- gas-phase adduct of PtCl2(CO)2 with HCOOH preceding protonolysis to Pt(HCOO)Cl(CO)2 and HCl, spin-zero state: r²SCAN-D4//ωB97X-D3(BJ) (remark: not checked against measurements) H − H(separated reactants) at 298 K -34.8 kJ/mol
- amorphous indium gallium zinc oxide with an atomic ratio of In:Ga:Zn = 3:1:2, 96 O atoms, defect-free quenched configuration #1: r²SCAN (remark: not checked against measurements; a learned potential made the glass) std dev of initial-state ΔBE(O 1s) over atomic sites 0.34 eV, initial-state min(EB) − ⟨EB⟩ for O 1s -0.74 eV, maximum initial-state O 1s binding-energy shift relative to the mean over these atoms 0.81 eV
- [AlMe2Cl]2 adsorbed on α-cristobalite SiO2(101) with 4.9 single silanols per nm², 0.61 intact molecules per nm²: ωB97M-V//r²SCAN+rVV10 (remark: the same calculation in r2SCAN+rVV10 missed its lab check; partly dissociated, with a bond stretched by over 18%) adsorption energy, negative when adsorption is favourable -0.95 eV
- 4H-carborundum, gold dopant on a silicon site (Au_Si), 4H, Si(h) site, charge state -1, 2 unpaired electrons, free-carrier scattering neglected, defect concentration 1×10²⁰ cm⁻³, directionally averaged: PBEsol (partly with r²SCAN force constants) + T-matrix and Boltzmann transport (remark: the same calculation in r2SCAN missed its lab check on dopants that give free carriers; the defect's scattering is probably a little low; leaves out scattering by the defect's spin or reorientation; from a small supercell, whose images affect the defect strongly; rough, as its distortion may be an artifact of one k-point; the force constants are rough; sensitive to a small gap between the defect's levels) κL (300 K, defect IFC perturbation only) 148 W/(m K)
- bare Cu(111) slab, HfCl4 adsorbed on a full inhibitor layer of hexafluoroacetylacetone (enol) (bound by Hhfac → C5HO2F6* + ½ H2; 2.7 per nm²), in-plane cell area 1.48 nm²: r²SCAN+rVV10 (remark: not checked against measurements) energy of molecular adsorption, with negative values meaning bound -0.45 eV
- α-aluminum(III) oxide (R-3c), phosphorus dopant on an oxygen site (P_O), μ_tot(q = +2) = 1 μB, μ_tot(q = +1) = 0 μB, q = +1 in a metastable atomic configuration: HSE (remark: one charge is never the lowest (negative U); such values missed their lab check) emission FWHM at 0 K for electron capture in charge state +2 0.73 eV, 0 K emission peak width (FWHM) for capture of a VBM hole by the +1 charge state 0.64 eV
- zinc-blende GaAs (F-43m), interstitial Na, charge +1, no free-carrier scattering, 1e20 defects/cm³: PBEsol (partly with r²SCAN force constants) + T-matrix and Boltzmann transport (remark: the same calculation in r2SCAN missed its lab check on dopants that give free carriers; the defect's scattering is probably a little low) kL (T = 300 K, boundary scattering length 20 nm) 4.90 W/(m K), kL (T = 300 K, boundary scattering length 100 nm) 10.1 W/(m K), kL (T = 300 K, boundary scattering length 1000 nm) 19.1 W/(m K)
- gas-phase reaction Si(CH3)3(OC(CF3)(CHC(CF3)(O))) → Hhfac + Si(CH2)(CH3)2, Hhfac: hexafluoroacetylacetone (enol): ωB97M(2)//PBE0-D3(BJ) (remark: not checked against measurements) enthalpy of reaction at 298 K 294.9 kJ/mol
- Ni substituting for Si at the (112)[1-10] symmetric tilt grain boundary in C11b MoSi2, one solute atom per 0.82 nm²: RPBE (remark: not checked against measurements; the solute relaxes over 1 Å off that site) solute binding energy at the most stable site relative to a substitutional site in bulk MoSi2, negative if bound -1.06 eV
- the gas-phase reaction RuI3 + SiH4 → RuHI2 + SiH3I: CCSD(T)//PBE0-D3(BJ) (remark: not checked against measurements; the program warned about an electronic state) enthalpy of reaction at 298 K -13.0 kJ/mol
- the gas-phase dissociative electron attachment e⁻ + SbH2(OiPr) → SbH2⁻ + OiPr: ωB97M-V//ωB97X-D3(BJ) (remark: not checked against measurements) minimum energy thermochemically required for the reaction at 0 K 1.40 eV
- cobalt disilicide (CoSi2) (Fm-3m), molybdenum dopant on a silicon site (Mo_Si): r²SCAN (remark: not checked against measurements) formation energy relative to the most stable Mo site in the extreme Co-rich limit, where a native defect has zero formation energy 0.08 eV, formation energy relative to the most stable Mo site in the extreme Si-rich limit, where a native defect has zero formation energy 0.55 eV, formation energy relative to the most stable Mo site, at the midpoint of the chemical potential range 0.32 eV